Computed values

1. P at the Σ3 (111)[1-10] symmetric tilt grain boundary in bcc W, one solute atom per 0.70 nm²: r²SCAN (remark: not checked against measurements) solute segregation energy at the fracture surface, lowest-energy site of both surfaces, relative to a substitutional site in bulk W (negative means attraction to the surface) -3.76 eV